* loss of one Br atom from adsorbed SiBr$_4$ to the Mo(110) surface, leaving SiBr$_3$* and Br*: optB88-vdW//rev-vdW-DF2 (remark: the same calculation in rev-vdW-DF2 missed its lab check; it probably has a faster way to split; no saddle, as the path falls straight to the products; a reactant or product has no intact minimum; further bonds break past the saddle) peak energy of the proposed reaction pathway with respect to the gaseous reactant -3.90 eV
* the reaction Rh(acac)3* → Rh(acac)2* + acac* on Rh(111) precovered with 7.6 H per nm², 1.57 nm² cell, acac: acetylacetonate: rev-vdW-DF2 (remark: this method missed its lab check on clean surfaces' barriers; any barrier to entering the layer is left out; no saddle, and the path may rise further) peak energy of the proposed reaction pathway with respect to the gaseous reactant -0.95 eV